PBEsol gives GaAl2N3 in I-4m2 a volume of 10.8 Å³ per atom.
LAK predicts that Ni3Cu3Sb2 in Pmm2 (remark: doubtful: it includes the strain energy of another functional's geometry) has a formation energy per atom of 0.10 eV per atom.
PBEsol gives RbLaCuO3 in Imm2 (at 4 GPa) a largest La–ligand distance in the first coordination shell of 2.688 Å and a relative volume change of -3.715 %.
GW (G0W0@LDA) gives Al3 As1 P2 in #156 a calculated smallest valence-to-conduction band gap at the same k-point of 2.887 eV.